Simulation summary

- aminated monoclinic HfO2(001), with 3.8 bridging NH2 and 3.8 bridging OH per nm², Hf atom (bonded to 4 Cl, and to O and N of the surface) of intact adsorbed HfCl4, coverage 0.95 per nm²: HSE06 ΔSCF on r²SCAN+rVV10 geometries (remark: its lab check passed, but had no case like this; the surface is metastable, as it has a lower form; less sure for a transition metal in a compound) EB(Hf 4f7/2) − EB(substrate Hf 4f7/2) 0.84 eV
- α-cristobalite SiO₂(101) at a hydroxyl coverage of 4.9 nm⁻² (one OH per silanol Si), reaction O-H* + Ge2H6 → O-GeH3* + GeH4 (first ligand exchange; GeH3 = germyl), 1.63 nm² surface cell: RPBE//r²SCAN+rVV10 (remark: not checked against measurements) E(pre-reaction complex) − E(surface) − E(gas-phase reactant) 0.27 eV, reaction energy after byproduct desorption, relative to the separated reactants 0.22 eV, ΔE_rxn (separated reactants → separated products, best site found) 0.18 eV, relative energy of the adsorbed product state before desorption (separated reactants = 0) 0.34 eV, energy required to desorb the gaseous product -0.12 eV
- theta-Al2O3 [C2/m], vacancy of Al next to interstitial H, charge 0, spin 1, on the Al site with 4 O at a mean 1.77 Å, about C1 symmetry, nucleus: Al with 4 O at 1.75 to 1.80 Å, 3.4 Å from the atom with the most spin: r²SCAN on HSE06 geometries ²⁷Al quadrupolar coupling constant -7.64 MHz, N↑ − N↓ in the atom's Voronoi cell -0.003 electrons